Computed values

* La2Ni4GaP3 [P-4m2], (001) surface, La termination above P and, on the other side, Ni termination above GaP: DFT-r2SCAN average surface energy 1.53 J/m2, mean surface stress (f_xx + f_yy)/2 (tension positive) 0.9 N/m